First-principles data

Compound  System  Method  Remark  Result
intermediate in the aqueous oxidation of the Si-H bond of SiH2(CH3)-H (a cluster model of hydrogen-rich SiC or SiCO) by HO2⁻  3 further explicit waters, etchant at 1 mol/L, multistep oxidation; at this point: adduct  ωB97M-V/SMD//B3LYP-D4  -  WBI(Si–H_leaving) 0.82; IAO charge on the central Si atom 0.83 e; IAO charge q(H) of the leaving atom -0.28 e; Si–O Wiberg index for the newly created bond 0.25
first transition state in the aqueous cleavage of the Si-H bond of Si(SiH3)3-H (a cluster model of silicon) by F⁻  no further explicit waters, etchant at 1 mol/L, associative path; at this point: Si-F forms  ωB97M-V/SMD//B3LYP-D4  the vibrations don't confirm a saddle  WBI(Si–H_leaving) 0.95; IAO charge on the central Si atom 0.12 e; IAO charge q(H) of the leaving atom -0.11 e; Si-F WBO (bond being formed) 0.07
second transition state in the aqueous cleavage of the Si-H bond of Si(OH)-H on an edge of a ten-atom cage cut from silicon and capped with H, as on a (100) face (a cluster model of silicon) by HF with H3O⁺  3 further explicit waters, etchant at 1 mol/L, its parts already together, associative path; at this point: Si-H breaks and 2 H transfers  ωB97M-V/SMD//B3LYP-D4  -  WBI(Si–H_leaving) 0.37; IAO charge on the central Si atom 1.02 e; IAO charge q(H) of the leaving atom -0.29 e
intermediate in the aqueous oxidation of the Si-H bond of SiH(SiH3)2-H (a cluster model of silicon) by HO2⁻  4 further explicit waters, etchant at 1 mol/L, multistep oxidation; at this point: adduct  ωB97M-V/SMD//B3LYP-D4  -  WBI(Si–H_leaving) 0.91; IAO charge on the central Si atom 0.38 e; IAO charge q(H) of the leaving atom -0.16 e; Si–O Wiberg index for the newly created bond 0.32
the intermediate in the aqueous cleavage of the Si-H bond of SiH2(CH3)-H (a cluster model of hydrogen-rich SiC or SiCO) by F⁻  3 further explicit waters, etchant at 1 mol/L, associative path; at this point: adduct  ωB97M-V/SMD//B3LYP-D4  -  WBI(Si–H_leaving) 0.76; IAO charge on the central Si atom 0.89 e; IAO charge q(H) of the leaving atom -0.31 e; Si–F Wiberg index for the newly created bond 0.27
first transition state in the aqueous cleavage of the Si-H bond of Si(OH)-H on an edge of a ten-atom cage cut from silicon and capped with H, as on a (100) face (a cluster model of silicon) by OH⁻ with N(CH3)4⁺  3 further explicit waters, etchant at 1 mol/L, its parts already together, associative path; at this point: Si-O forms  ωB97M-V/SMD//B3LYP-D4  -  WBI(Si–H_leaving) 0.85; IAO charge on the central Si atom 0.76 e; IAO charge q(H) of the leaving atom -0.20 e; Si-O WBO (bond being formed) 0.13